monoclinic hafnium oxide (P2_1/c), complex formed by an O-site vacancy and substitutional In on the Hf site (VO–InHf), charge -2, spin 1/2, on the O site with 3 Hf at a mean 2.08 Å, about C1 symmetry, nucleus: O with 4 Hf at 2.13 to 2.26 Å, 2.2 Å from the atom with the most spin; PBEsol on HSE06 geometries; a_iso(¹⁷O): -0.17 MHz; anisotropic ¹⁷O hyperfine coupling constant b (A∥ = a + 2b): -5.57 MHz; ¹⁷O NQCC: -0.31 MHz; spin density integrated over the atom's Voronoi cell: 0.071 electrons
alpha-quartz silica (P3_221), complex formed by an interstitial Cu atom and substitutional C on the O site (Cu_i–C_O), charge 0, spin 1/2, about C1 symmetry, nucleus: O with 2 Si at 1.60 to 1.63 Å, 2.77 Å from the atom with the most spin; DD-PBE0 on HSE06 geometries; a_iso(¹⁷O): -17.0 MHz; anisotropic ¹⁷O hyperfine coupling constant b (A∥ = a + 2b): -3.56 MHz; ¹⁷O NQCC: -5.13 MHz; spin density integrated over the atom's Voronoi cell: 0.023 electrons